Computed values

Formula	Space group	Case	Functional	Remark	Result
tetragonal STO	I4/mcm	ruthenium-on-titanium substitution (Ru_Ti), charge +1, spin 3/2, about C1 symmetry, nucleus: O with 1 Ru at 1.90 Å, 1 Ti at 2.09 Å and 2 Sr at 2.72 Å, 1.9 Å from the atom with the most spin	r²SCAN on HSE06 geometries	some of the distortion may be the host's own; in a test radical the isotropic part was over 25% off the all-electron value	isotropic ¹⁷O hyperfine coupling a -7.32 MHz; axial ¹⁷O hyperfine coupling b (A∥ = a + 2b) 5.12 MHz
sapphire (aluminum oxide)	-	lanthanum–yttrium complex (La_Al–Y_Al), charge +2, spin 1, about C1 symmetry, nucleus: O with 3 Al at 1.88 to 1.97 Å, 1 O at 2.14 Å and 1 Y at 2.52 Å, 7.27 Å from the atom with the most spin	PBEsol on HSE06 geometries	-	isotropic ¹⁷O hyperfine coupling a -17.9 MHz; axial ¹⁷O hyperfine coupling b (A∥ = a + 2b) -32.1 MHz; quadrupole coupling eQVzz/h of ¹⁷O -5.53 MHz; net spin on the atom (in its Voronoi cell) 0.406 electrons
bond-breaking step that turns adsorbed Hf(NH3)Cl3 into adsorbed Hf(NH3)Cl2 plus chlorine adatom on Hf/N-terminated HfN(100)	-	-	harmonic transition-state theory on rev-vdW-DF2	this method missed its lab check on barriers	log10 of the forward rate constant in s⁻¹ (200 °C) 7.7; log10 of the forward rate constant in s⁻¹ (300 °C) 8.5; log10 of the forward rate constant in s⁻¹ (400 °C) 9.0; log10 of the backward rate constant in s⁻¹ (300 °C, per site at unit coverages) 8.4
zeta-niobium(V) oxide	-	argon interstitial (Ar_i)	HSE06 hybrid DFT	this charge state isn't settled	distance from the Ar atom to its nearest neighbour, O (charge -2) 2.40 Å
beta-gallium(III) oxide	-	calcium-on-gallium substitution (Ca_Ga), charge +1, spin 1, on the Ga site with 6 O at a mean 2.00 Å, about C1 symmetry, nucleus: O with 2 Ga at 1.91 to 2.06 Å and 1 Ca at 2.31 Å, with the most spin	HSE06 hybrid DFT	-	net p spin on the atom (in its PAW sphere) 0.664 electrons
splitting of surface-bound N2H4 into 2 surface-bound NH2 fragments on the (111) face of rhodium already carrying 3.0 PF3 per square nanometer	-	supercell area of 1.01 nm²	RPBE//rev-vdW-DF2	-	activation barrier from the adsorbed reactant 0.51 eV; reverse activation barrier from the separately adsorbed products 1.64 eV; energy of the transition state less that on the clean surface, both relative to the gas 0.03 eV
layered hexagonal Al0.75Sc0.25N co-doped with 8.33 cat% Ca and 8.33 cat% Hf, held flat	-	no applied stress, one SQS realization with cell contents Al28Sc12Hf4Ca4N48	DFT-LDA	not checked against measurements	lattice constant a 3.466 Å; lattice constant c 4.312 Å
1L-TiOF2 in the NbOI2-type phase	-	geometry optimization started from a polar phase	r²SCAN+rVV10	the polar form is unstable; another form is lower than the polar one	lattice constant along the metal-oxygen chain axis 3.734 Å; lattice constant along the halogen-bridged axis 6.092 Å; metal dimerization (long minus short metal-metal distance across the halogen bridges) 0.000 Å